ZnCo<sub>5</sub>Hf<sub>2</sub>B<sub>2</sub> (P4/mbm) by r2SCAN meta-GGA => average volume of hafnium atoms by Bader partitioning 11.9 Å3, average volume of cobalt atoms by Bader partitioning 12.0 Å3, average volume of zinc atoms by Bader partitioning 12.4 Å3, average volume of boron atoms by Bader partitioning 8.2 Å3
Hf2CoRh (Fm-3m) by r2SCAN meta-GGA => average volume of hafnium atoms by Bader partitioning 13.7 Å3, average volume of cobalt atoms by Bader partitioning 16.8 Å3, average volume of rhodium atoms by Bader partitioning 22.5 Å3
Sn<sub>2</sub>Ag<sub>5</sub>Se<sub>7</sub> (C2) by r2SCAN+rVV10 => average volume of silver atoms by Bader partitioning 23.3 Å3, average volume of tin atoms by Bader partitioning 21.9 Å3, average volume of selenium atoms by Bader partitioning 30.9 Å3
Y2O2Se (P-3m1) by r2SCAN meta-GGA => average volume of yttrium atoms by Bader partitioning 13.3 Å3, average volume of oxygen atoms by Bader partitioning 14.8 Å3, average volume of selenium atoms by Bader partitioning 30.3 Å3
SnV<sub>4</sub>Ta<sub>3</sub> (P4/mmm) by r2SCAN meta-GGA => average volume of tantalum atoms by Bader partitioning 18.9 Å3, average volume of vanadium atoms by Bader partitioning 12.8 Å3, average volume of tin atoms by Bader partitioning 22.1 Å3
Bi<sub>5</sub>SnCa<sub>8</sub> (I-4) by r2SCAN+rVV10 => average volume of calcium atoms by Bader partitioning 15.9 Å3, average volume of tin atoms by Bader partitioning 51.6 Å3, average volume of bismuth atoms by Bader partitioning 52.8 Å3
GaY<sub>7</sub>S<sub>5</sub> (Cmcm) by r2SCAN meta-GGA => average volume of yttrium atoms by Bader partitioning 17.1 Å3, average volume of gallium atoms by Bader partitioning 38.4 Å3, average volume of sulfur atoms by Bader partitioning 27.0 Å3
Fe<sub>2</sub>Te<sub>4</sub>O<sub>11</sub> (P2<sub>1</sub>/c) by r2SCAN+U => average volume of iron atoms by Bader partitioning 8.2 Å3, average volume of tellurium atoms by Bader partitioning 18.2 Å3, average volume of oxygen atoms by Bader partitioning 14.3 Å3
Y<sub>6</sub>GeAs<sub>2</sub>Se<sub>3</sub> (C2/m) by r2SCAN meta-GGA => average volume of yttrium atoms by Bader partitioning 15.9 Å3, average volume of germanium atoms by Bader partitioning 34.0 Å3, average volume of arsenic atoms by Bader partitioning 33.3 Å3, average volume of selenium atoms by Bader partitioning 32.9 Å3
InLa<sub>2</sub> (P-6m2) by r2SCAN meta-GGA => average volume of lanthanum atoms by Bader partitioning 28.9 Å3, average volume of indium atoms by Bader partitioning 41.9 Å3
ScAu3Al7 (R-3c) by r2SCAN meta-GGA => average volume of scandium atoms by Bader partitioning 12.6 Å3, average volume of gold atoms by Bader partitioning 36.9 Å3, average volume of aluminum atoms by Bader partitioning 9.8 Å3
Al<sub>5</sub>FrS<sub>8</sub> (C2/m) by r2SCAN meta-GGA => average volume of francium atoms by Bader partitioning 33.9 Å3, average volume of aluminum atoms by Bader partitioning 4.8 Å3, average volume of sulfur atoms by Bader partitioning 27.2 Å3